InGaZnO4 with an amorphous structure, In atom (bonded to 6 O; 2.61 Å from the defect) at interstitial H (charge +1; as a hydroxyl; nearest metals Zn at 2.3 Å, In at 2.5 Å, In at 2.6 Å, Ga at 2.8 Å and Zn at 3.0 Å) | DFT (r2SCAN) (remark: not checked against measurements; a learned potential made the glass; without the cell's charged background, about 0.2 eV higher per unit of positive charge; with the core hole its sign may differ) | ΔE_B(In 1s, initial state) with respect to the pristine-film In average -0.48 eV | change in the atom's initial-state In 1s binding energy on introducing the defect 0.11 eV